DFT results

formula  space group  experiment  theory  remark  result
C22H32N4O4  P-1  -  r2SCAN+rVV10  -  distance to the convex hull 117 meV per atom; atomisation energy per atom 4.68 eV/atom; volumetric mass density 1.33 g cm⁻³
Y2VGa6  P-3m1  -  DFT (r2SCAN)  -  modulus of rigidity 47.4 GPa; modulus of elasticity 120 GPa; Poisson coefficient 0.27; volumetric mass density 6.41 g cm⁻³; bulk modulus B 86.4 GPa; universal elastic anisotropy index 0.07
TlLu(CO3)2  C2/c  -  hybrid DFT (HSE06)  -  calculated electronic band gap 5.78 eV
Ca8Bi5P  I-4  -  r2SCAN+rVV10  -  single-crystal elastic constant C11 79.4 GPa; single-crystal elastic constant C12 18.0 GPa; single-crystal elastic constant C13 23.8 GPa; single-crystal elastic constant C33 68.6 GPa; single-crystal elastic constant C44 10.6 GPa; single-crystal elastic constant C66 18.7 GPa
ZnSrNa2As2  Pmc2_1  -  DFT (r2SCAN)  -  distance to the convex hull 0.0 meV per atom; atomisation energy per atom 2.67 eV/atom; volumetric mass density 4.12 g cm⁻³
Cr2BeO4  Pnma  ordered moment = 2.75 μB (for Cr, 4.2 K, Cr II site)  hybrid DFT (HSE06)  -  largest unsigned sphere-projected magnetic moment among chromium sites 2.48 μ_B
K5Te3  I4/m  -  r2SCAN+rVV10  -  mean Bader basin volume V_Bader of K 23.5 Å3; mean Bader basin volume V_Bader of Te 59.5 Å3
Cs2RbCrOF5  Fmm2  -  r2SCAN+U  -  distance to the convex hull 73 meV per atom; volumetric mass density 4.47 g cm⁻³
Mn3Sb(PO4)4  Pm  -  r2SCAN+U  -  splitting between the top valence band and the next same-spin band 0.15 eV
Sc5MgS6  C2/m  -  DFT (r2SCAN)  -  ε2 at 0.5 eV excluding the intraband (Drude) term 148; ε2 at 0.75 eV excluding the intraband (Drude) term 32; ε2 at 1 eV excluding the intraband (Drude) term 11; ε2 at 1.25 eV excluding the intraband (Drude) term 6.2; ε2 at 1.5 eV excluding the intraband (Drude) term 3.9; ε2 at 2 eV excluding the intraband (Drude) term 2.0
BaMnZnP  P4/nmm  -  r2SCAN+rVV10  -  mean Bader basin volume V_Bader of Ba 28.3 Å3; mean Bader basin volume V_Bader of Mn 12.6 Å3; mean Bader basin volume V_Bader of Zn 27.8 Å3; mean Bader basin volume V_Bader of P 26.6 Å3
Pd3Rb2S4  Fmmm  -  DFT (r2SCAN)  -  electron effective mass m* 1.10 m₀
GaFeMn14  Cmmm  -  DFT (r2SCAN)  -  3d orbital population per Mn atom (occupied states) 5.6; Mn 3d-band center vs. EF (occupied states) -3.41 eV; 3d orbital population per Fe atom (occupied states) 6.9; Fe 3d-band center vs. EF (occupied states) -1.54 eV; 4s orbital population per Ga atom (occupied states) 1.4; Ga 4s-band center vs. EF (occupied states) -7.37 eV
Rb2TeSe2  Cmc21  -  r2SCAN+rVV10 shifted to the HSE06 gap  -  calculated blueshift of the absorption onset from the bandgap 0.07 eV; threshold energy for direct absorption of 10 per micrometer 2.01 eV; η_max of an ideal 0.5 μm thick solar cell (direct transitions only) 29.4 %
NaLiAlTiP3O12  C2  -  DFT (r2SCAN)  -  shortest P–O bond length 1.50 Å; shortest Al–O bond length 1.82 Å; shortest Ti–O bond length 1.91 Å; shortest Li–O bond length 1.96 Å; shortest Na–O bond length 2.28 Å
GaAuLa4N  Cmcm  -  DFT (r2SCAN)  -  mean atomic volume 27.9 Å³/atom
Fe4HfY  F-43m  -  DFT (r2SCAN)  -  nearest-neighbour Fe–Fe distance 2.54 Å; shortest Hf–Fe bond length 2.98 Å; shortest Y–Fe bond length 2.98 Å
PtLa6Se2S3  C2/m  -  r2SCAN+rVV10  -  electronic DOS at the Fermi energy 0.47 per eV per atom
ZnCu3Pt4  I4/mmm  -  DFT (r2SCAN)  -  ε2 at 3 eV excluding the intraband (Drude) term 14; ε2 at 5 eV excluding the intraband (Drude) term 5.5
Tl3La2PuTe6  C2/m  -  r2SCAN+rVV10  -  6s orbital population per Tl atom (occupied states) 1.9; barycentre of the filled part of the Tl 6s band referenced to the valence band edge Ev -4.78 eV; 6p orbital population per Tl atom (occupied states) 1.0; 5d orbital population per La atom (occupied states) 1.8; 4f orbital population per La atom (occupied states) 0.2; barycentre of the filled part of the La 4f band referenced to the valence band edge Ev -1.38 eV
RaAgO2  P4/mmm  -  DFT (r2SCAN)  -  bare Drude plasma energy 4.12 eV; minimum unscreened plasma energy over polarizations 0.29 eV; energy of the lowest plasmon mode 2.32 eV; onset of interband transitions 1.01 eV; width of the transparent region above the plasmon frequency 0.00 eV; solar energy absorption of an opaque layer 56 %
CaLa2Rh  R-3m  -  DFT (r2SCAN)  -  λ_dip (reflectance) 460 nm; dip reflectivity R_dip 41 %
ZnHg3Rb2F12  R-3m  -  DFT (r2SCAN)  -  maximum spin moment within an atomic sphere 0.16 μ_B
BaTeO4  I4_1/a  -  DFT (r2SCAN)  -  Pugh's ratio B/G 2.39; speed of sound (longitudinal) 4.28 km/s; transverse sound velocity 2.22 km/s; average sound velocity 2.48 km/s; T_Debye 287 K; minimum lattice thermal conductivity κ_min 0.73 W m⁻¹ K⁻¹
Sr5Fe3W2O15  I4/m  -  r2SCAN+U  -  volumetric mass density 6.50 g cm⁻³
KAlC2O6  R-3  -  r2SCAN shifted to the HSE06 gap  -  threshold energy for direct absorption of 1 per micrometer 7.26 eV; calculated blueshift of the absorption onset from the bandgap 0.48 eV; threshold energy for direct absorption of 10 per micrometer 7.73 eV; α at 589 nm (direct transitions only) 0.00 per μm; η_max of an ideal 0.5 μm thick solar cell (direct transitions only) 0.0 %
ZnRh6Mg5  Immm  -  DFT (r2SCAN)  -  E_f -0.46 eV/atom
ZnRh2Mo  P4/mmm  -  DFT (r2SCAN)  metallic, and in good metals electrons carry most of the heat  Wiedemann–Franz estimate of κe at room temperature 62 W m⁻¹ K⁻¹; Pugh's ratio B/G 2.06; speed of sound (longitudinal) 5.93 km/s; transverse sound velocity 3.22 km/s; average sound velocity 3.59 km/s; T_Debye 444 K; minimum lattice thermal conductivity κ_min 1.2 W m⁻¹ K⁻¹
C2H6FeO6  P21/c  -  r2SCAN+U+rVV10  -  net magnetization 0.00 Bohr magnetons per atom
NaSn3SbTe5  R3m  -  r2SCAN+rVV10  -  shortest Sn–Te bond length 3.04 Å; shortest Sb–Te bond length 3.10 Å; shortest Na–Te bond length 3.21 Å
Al2InRh5Y2  P4/mbm  -  DFT (r2SCAN)  -  5p orbital population per In atom (occupied states) 2.1; In 5p-band center vs. EF (occupied states) -2.80 eV; 3p orbital population per Al atom (occupied states) 2.0; Al 3p-band center vs. EF (occupied states) -3.27 eV
SrLaInO4  Pca21  -  DFT (r2SCAN)  -  hole mass along the b-axis 0.68 m₀; hole effective mass along the c axis 1.2 m₀